DFT results

At the PBEsol level, a (001) slab of indium(I) chloride (InCl) (space group Cmcm) (d_slab = 9.0 Å) shows an electron affinity of 3.44 eV. According to PBEsol, an ordered CdSe0.25Te0.75(010) slab (space group Cm) (d_slab = 4.6 Å) has an electron affinity of 3.29 eV. At the rev-vdW-DF2 level, a two-dimensional structure of α-tin(II) sulfide (space group Pnma) (3L) shows an electron affinity of 3.61 eV. Measurements on SnS (Pnma) find an electron affinity of 3.65 eV (single crystal, 300 K, XPS and IPES). At the PBE level, an InBP2(11-20) slab (space group R3m) (d_slab = 5.4 Å) shows an electron affinity of 3.93 eV.